Computed values

According to r²SCAN+rVV10, PH3 adsorbed on Cl-covered Si0.5Ge0.5(100)-(2×1) in which both atoms of every dimer carry one Cl each (1.22 nm² supercell) (remark: one random arrangement of the alloy) has a shortest distance from the molecule's P to the surface's Cl of 3.57 Å.